Calculated properties

Crystal; System; Theory; Remark; log10(k_f/s⁻¹) with zero-point energy correction at 125 °C; log10(k_f/s⁻¹) with zero-point energy correction at 400 °C; Decadic logarithm of the ZPVE-corrected rate constant of the reverse reaction in s⁻¹ at 125 °C; Decadic logarithm of the ZPVE-corrected rate constant of the reverse reaction in s⁻¹ at 400 °C
V_O near the interfaces of a HfO2/SiO2 bilayer on Si(110); 1.2 Å into the amorphous SiO2 from interface 1, the upper (110) face of Si against SiO2, total charge 0, reaction: Si-Si + H2 → Si-H + H-Si; RPBE + transition-state theory with a kT/h prefactor; "one path at one site in one model; not checked against measurements"; -3.3; 3.6; -14.3; -2.9
missing O atom near the interface of amorphous SiO2 with amorphous InGaZnO4; 0.1 Å into the amorphous SiO2 from interface 2, total charge 0, reaction: the O vacancy + H2 → 2 H on its cations; r2SCAN + transition-state theory with a kT/h prefactor; "one path at one site in one model; not checked against measurements"; -3.8; 3.3; -15.2; -3.5
a Si dangling bond (backed by three N) near the interface of Si3N4 on the polar faces of Al0.25Ga0.75N; 5.1 Å into the amorphous Si3N4 from interface 2, the N face, (000-1), of Al0.25Ga0.75N against Si3N4, total charge 0, reaction: Si-H + HF → Si-F + H2; RPBE + transition-state theory with a kT/h prefactor; "one path at one site in one model; not checked against measurements"; -5.3; 2.3; 6.6; 9.4
threefold-coordinated Si with two C and one N neighbours and an unpaired dangling bond, near the nitrided SiO₂/4H-SiC(112̄0) interface; 0.6 Å into the 4H-SiC from interface 2, total charge 0, reaction: Si• + HF → Si-F + H; RPBE + transition-state theory with a kT/h prefactor; "one path at one site in one model; not checked against measurements"; 7.1; 9.7; -6.0; 2.0